Computed values

tetragonal GaInNa₂S₄ (#82), with the lattice vectors of Na₂InGaSe₄ / HISS / computed E_g: 3.4 eV